First-principles data

We ran SevenNet-l3i5 (machine-learned potential) on Lu2 Mg1 Se6 Si1 (R3̄, rhombohedral) and found that its min. optical phonon freq. at Γ (imag. as negative) is 57.44 cm^-1. We ran LAK on Al1 Ga3 N4 (Cm, monoclinic) and found that its E_form is -0.9 eV atom⁻¹. We ran SOGGA on Au1 Cu1 Y4 Zn2 (Pmm2, orthorhombic) (lattice fixed to that of Y₄CdAuZn₂) and found that its electronic DOS in a window of about ±0.2 eV centered on the Fermi energy is 0.768 states/eV per atom. We ran DD-RSH-CAM on Al1 Ba2 Br1 O3 (P4/nmm, tetragonal) and found that its calculated direct gap Eg,dir is 6.067 eV. When Au4In (Imma) (on the lattice of Pt4In) is calculated with r2SCAN meta-GGA (remark: doubtful), the electronic DOS in a window of about ±0.2 eV centered on the Fermi energy is 0.286 states/eV per atom. We ran r2SCAN+SOC on Al3 C2 P2 V1 (P3̄m1, trigonal) and found that its electronic DOS in a window of about ±0.4 eV centered on the Fermi energy is 0.326 states/eV per atom. We ran r2SCAN+rVV10 on SrPdFeAl5 (Imm2) and found that its electronic DOS in a window of about ±0.2 eV centered on the Fermi energy is 0.385 states/eV per atom, its spin polarisation near the Fermi level is -29.67 % and its largest local magnetic moment (spin contribution) is 2.256 Bohr magnetons. We ran DFT-LDA on C₂₆H₂₆S₂ (P1̄, triclinic) (at 2 GPa) and found that its hole effective mass (harmonic mean over directions) is 1.383 m₀.